| formula | case | method | remark | result |
|---|---|---|---|---|
| *CNH2 → *CNH + *H on C54-TiSi2(111) (Si-terminated) | - | harmonic transition-state theory on RPBE//rev-vdW-DF2 | the surface itself rearranges | base-10 logarithm of the per-site reverse rate constant in s⁻¹ at 300 °C and unit coverages 6.9 |
| SiHBr3_ads → SiBr3_ads + H_ads on silicon-terminated tetragonal MoSi2(112) | - | harmonic transition-state theory on RPBE//rev-vdW-DF2 | - | base-10 logarithm of the per-site reverse rate constant in s⁻¹ at 300 °C and unit coverages -3.0; log₁₀ of the surface reaction probability per collision from the gas phase at 300 °C -11.3 |
| the reaction SiH3OC(CH3)(CHC(CH3)(O))* → SiH2OC(CH3)(CHC(CH3)(O))* + H* on Si-terminated IrSi(011) (axes b < a < c) | - | harmonic transition-state theory on rev-vdW-DF2 | this method missed its lab check on barriers; the saddle has no imaginary mode on a rigid slab; it probably has a faster way to split; the saddle is mainly another motion than the bond's breaking | base-10 logarithm of the per-site reverse rate constant in s⁻¹ at 300 °C and unit coverages -5.5; log₁₀ of the surface reaction probability per collision from the gas phase at 300 °C 0.0 |
| reaction Cu(vtms)* → Cu* + vtms* on Al-terminated θ-CuAl2(001) | vtms: vinyltrimethylsilane, SiC5H12 | harmonic transition-state theory on rev-vdW-DF2 | this method missed its lab check on barriers; the surface itself rearranges; the saddle has no imaginary mode on a rigid slab | base-10 logarithm of the per-site reverse rate constant in s⁻¹ at 300 °C and unit coverages 8.0 |
| the reaction Mo((CH3)3CNH2)((CH3)3CN)(NH2)* → Mo((CH3)3CN)(NH2)* + (CH3)3CNH2* on Mo/N-terminated β-Mo2N(001) | - | harmonic transition-state theory on rev-vdW-DF2 | this method missed its lab check on barriers; the program warned about an electronic state; the saddle is mainly another motion than the bond's breaking | base-10 logarithm of the per-site reverse rate constant in s⁻¹ at 300 °C and unit coverages 4.3 |
| the reaction N2H4* + I* → NH2NH* + HI* on N/Ti-terminated TiN(100) | - | harmonic transition-state theory on RPBE//rev-vdW-DF2 | - | base-10 logarithm of the per-site reverse rate constant in s⁻¹ at 300 °C and unit coverages 12.6 |
| CH3CHCH2* dissociation to CH2CHCH2* and H* on the Co/Si-terminated CoSi(100) surface with 15.4 preadsorbed Si atoms per nm² | 1.17 nm² cell | harmonic transition-state theory on optB88-vdW//rev-vdW-DF2 | the same calculation in rev-vdW-DF2 missed its lab check on clean surfaces' barriers; the surface itself rearranges; the layer rearranges into a higher form than its reference, and a lower one may exist; the barrier may be too high, as the path starts above the reactants' lowest state | base-10 logarithm of the per-site reverse rate constant in s⁻¹ at 300 °C and unit coverages -1.7 |
| bond-breaking step MoO2* → MoO* + O* on silicon-precovered molybdenum (321), 16.2 Si nm⁻² | 1.11 nm² cell | harmonic transition-state theory on r²SCAN+rVV10//rev-vdW-DF2 | the same calculation in rev-vdW-DF2 missed its lab check on clean surfaces' barriers; the barrier may be far too high, as the path may not begin at the reactant's lowest pose; the saddle has no imaginary mode on a rigid slab | base-10 logarithm of the per-site reverse rate constant in s⁻¹ at 300 °C and unit coverages -1.2 |